Sn2PtS3Se3 (P3m1) by PET-OMat-S+D3(BJ) (machine-learned potential) -> bulk modulus B 45 GPa
Ru$_2$VZr (Fm$\bar{3}$m, no. 225) by DFT (PBEsol) -> bulk modulus B 226 GPa